First-principles data

* clean Co(0001) surface, surface Co atom (bonded to 9 Co, and to Cl and W of the adsorbate; 0.1 Å above the adsorbate-free surface's top heavy atom; one of 2 alike) beside reacted WOCl4 (split into Cl3OW (on Co) and Cl (on Co)), coverage 1.19 per nm²: r2SCAN+rVV10 (remark: other products may be lower) min. Co-Co bond distance 2.41 Å, largest bonded Co–Co distance 2.53 Å, substrate–adsorbate bond distance d(Co–Cl) 2.38 Å, substrate–adsorbate bond distance d(Co–W) 3.16 Å